{"compound": "Ag2 S4 Si1 Zn1", "space_group": "Pmn21, orthorhombic", "method": "DFT-r2SCAN", "high-frequency relative permittivity": 5.81, "ionic dielectric constant ε_ion": 2.67, "refractive index n": 2.41, "n_max − n_min": 0.100, "sub-bandgap reflectance": 0.171, "electronic polarizability [Å³ per formula unit]": 24.4}
{"compound": "Ag2 Ca1 S4 Ti1", "space_group": "I-42m, tetragonal", "method": "DFT-HSE06", "high-frequency relative permittivity": 5.73, "refractive index n": 2.39, "n_max − n_min": 0.077, "sub-bandgap reflectance": 0.169, "electronic polarizability [Å³ per formula unit]": 28.4}
{"compound": "BaSrTeS", "space_group": "R3m", "method": "r2SCAN and r2SCAN+rVV10", "high-frequency relative permittivity": 5.01, "ionic dielectric constant ε_ion": 6.47, "refractive index n": 2.24, "n_max − n_min": 0.012, "sub-bandgap reflectance": 0.146, "electronic polarizability [Å³ per formula unit]": 18.9}
{"compound": "Co1 H2 Na2 O6 P2", "space_group": "P212121, orthorhombic", "method": "r2SCAN+U and HSE06", "high-frequency relative permittivity": 2.56, "ionic dielectric constant ε_ion": 4.45, "refractive index n": 1.60, "n_max − n_min": 0.032, "sub-bandgap reflectance": 0.053, "electronic polarizability [Å³ per formula unit]": 12.1}